With rev-vdW-DF2, we obtain for H2 adsorbed on a silicon-terminated CoSi2(111) slab precovered with 9.9 chlorine atoms per nm² (1.12 nm² cell) (remark: the surface itself rearranges; the layer rearranges into a lower form than its reference; may include a further rebuilding of the surface) a H-H bond length within the adsorbate of 0.75 Å.

With rev-vdW-DF2, we obtain for H2 adsorbed on Si-terminated PtSi(011) (axes b < a < c) precovered with 11.4 F per nm² (1.58 nm² cell) (remark: the surface itself rearranges; the layer rearranges into a lower form than its reference; an adsorbed state may be short-lived; the search may have missed a lower arrangement of the layer; may include a further rebuilding of the surface; the layer is metastable) a H-H bond length within the adsorbate of 0.75 Å.

Calculations on H2 on Al-terminated D0₂₃-ZrAl3(110) with rev-vdW-DF2 yield a H-H bond length within the adsorbate of 0.75 Å.

Calculations on H2 adsorbed on the Si-terminated (011) surface of MnP-type RhSi (axes b < a < c) with 18.9 F per nm² adsorbed beforehand (1.58 nm² cell) with rev-vdW-DF2 (remark: the surface itself rearranges; the layer rearranges into a lower form than its reference; an adsorbed state may be short-lived; the layer has a lower arrangement that the search missed; may include a further rebuilding of the surface) yield a H-H bond length within the adsorbate of 0.75 Å.